DFT results

compound & symmetry & method & average distance between Sr and its 14 nearest neighbours [Å] \\
\hline
Ba3Sr5Mg & Imm2, #44 & r²SCAN & 4.403 \\